[collision-limit rate theory on CCSD(T)//ωB97X-D3(BJ)] the gas-phase protolysis Al(CH3)2Cl + N2H4 → Al(NH2NH)(CH3)2 + HCl (remark: the same calculation in ωB97M-V missed its lab check on rates; no saddle was found, and the real rate may be far lower; the pair may be trapped as a complex; a second search found a slower path, over a saddle): log10 of an upper bound on the rate constant in cm³ molecule⁻¹ s⁻¹ (100 °C, high-pressure limit) = -20.2, log10 of an upper bound on the rate constant in cm³ molecule⁻¹ s⁻¹ (200 °C, high-pressure limit) = -18.0, log10 of an upper bound on the rate constant in cm³ molecule⁻¹ s⁻¹ (300 °C, high-pressure limit) = -16.6, log10 of an upper bound on the rate constant in cm³ molecule⁻¹ s⁻¹ (400 °C, high-pressure limit) = -15.6
[collision-limit rate theory on PBE0-D3(BJ)//ωB97X-D3(BJ)] the gas-phase oxidative addition Co(CH2CHCH2)(CO)2 + SiH2Cl2 → CoH(CH2CHCH2)(SiHCl2)(CO)2 (remark: the same calculation in ωB97M-V missed its lab check on rates; no saddle was found, and the real rate may be far lower; a species has a lower, rearranged form; may be far slower at low pressure; the bond is only partly broken in the product): log10 of an upper bound on the rate constant in cm³ molecule⁻¹ s⁻¹ (100 °C, high-pressure limit) = -9.6, log10 of an upper bound on the rate constant in cm³ molecule⁻¹ s⁻¹ (200 °C, high-pressure limit) = -10.2, log10 of an upper bound on the rate constant in cm³ molecule⁻¹ s⁻¹ (300 °C, high-pressure limit) = -11.0, log10 of an upper bound on the rate constant in cm³ molecule⁻¹ s⁻¹ (400 °C, high-pressure limit) = -11.5
[collision-limit rate theory on PBE0-D3(BJ)//ωB97X-D3(BJ)] ZrF4 + Al(CH3)2Cl → ZrClF3 + Al(CH3)2F (gas-phase ligand exchange) (remark: not checked against measurements; no saddle was found, and the real rate may be far lower; the pair may be trapped as a complex): log10 of an upper bound on the rate constant in cm³ molecule⁻¹ s⁻¹ (100 °C, high-pressure limit) = -9.6, log10 of an upper bound on the rate constant in cm³ molecule⁻¹ s⁻¹ (200 °C, high-pressure limit) = -9.6, log10 of an upper bound on the rate constant in cm³ molecule⁻¹ s⁻¹ (300 °C, high-pressure limit) = -9.5, log10 of an upper bound on the rate constant in cm³ molecule⁻¹ s⁻¹ (400 °C, high-pressure limit) = -9.5
[collision-limit rate theory on r2SCAN-D4//ωB97X-D3(BJ)] gas-phase oxidative addition CoCp(CO) + HI → CoHCpI(CO) (remark: the same calculation in ωB97M-V missed its lab check on rates; no saddle was found, and the real rate may be far lower; needs a change of spin, so may be far slower; may be far slower at low pressure): log10 of an upper bound on the rate constant in cm³ molecule⁻¹ s⁻¹ (100 °C, singlet path, high-pressure limit) = -9.6, log10 of an upper bound on the rate constant in cm³ molecule⁻¹ s⁻¹ (200 °C, singlet path, high-pressure limit) = -9.5, log10 of an upper bound on the rate constant in cm³ molecule⁻¹ s⁻¹ (300 °C, singlet path, high-pressure limit) = -9.5, log10 of an upper bound on the rate constant in cm³ molecule⁻¹ s⁻¹ (400 °C, singlet path, high-pressure limit) = -9.4
[collision-limit rate theory on CCSD(T)//ωB97X-D3(BJ)] gas-phase reaction SnCl2 + N2H4 → Sn(NH2NH)Cl + HCl (remark: the same calculation in ωB97M-V missed its lab check on rates; no saddle was found, and the real rate may be far lower): log10 of an upper bound on the rate constant in cm³ molecule⁻¹ s⁻¹ (100 °C, high-pressure limit) = -19.6, log10 of an upper bound on the rate constant in cm³ molecule⁻¹ s⁻¹ (200 °C, high-pressure limit) = -17.5, log10 of an upper bound on the rate constant in cm³ molecule⁻¹ s⁻¹ (300 °C, high-pressure limit) = -16.2, log10 of an upper bound on the rate constant in cm³ molecule⁻¹ s⁻¹ (400 °C, high-pressure limit) = -15.2
[collision-limit rate theory on CCSD(T)//ωB97X-D3(BJ)] gas-phase reaction HfF4 + N2H4 → Hf(NH2NH)F3 + HF (remark: the same calculation in ωB97M-V missed its lab check on rates; no saddle was found, and the real rate may be far lower; a second search found a slower path, over a saddle): log10 of an upper bound on the rate constant in cm³ molecule⁻¹ s⁻¹ (100 °C, high-pressure limit) = -17.0, log10 of an upper bound on the rate constant in cm³ molecule⁻¹ s⁻¹ (200 °C, high-pressure limit) = -15.4, log10 of an upper bound on the rate constant in cm³ molecule⁻¹ s⁻¹ (300 °C, high-pressure limit) = -14.3, log10 of an upper bound on the rate constant in cm³ molecule⁻¹ s⁻¹ (400 °C, high-pressure limit) = -13.5
[collision-limit rate theory on PW6B95-D3(BJ)//ωB97X-D3(BJ)] MoOF4 + Al(CH3)2Cl → MoOClF3 + Al(CH3)2F (gas-phase ligand exchange) (remark: not checked against measurements; no saddle was found, and the real rate may be far lower): log10 of an upper bound on the rate constant in cm³ molecule⁻¹ s⁻¹ (100 °C, high-pressure limit) = -9.6, log10 of an upper bound on the rate constant in cm³ molecule⁻¹ s⁻¹ (200 °C, high-pressure limit) = -9.5, log10 of an upper bound on the rate constant in cm³ molecule⁻¹ s⁻¹ (300 °C, high-pressure limit) = -9.5, log10 of an upper bound on the rate constant in cm³ molecule⁻¹ s⁻¹ (400 °C, high-pressure limit) = -9.4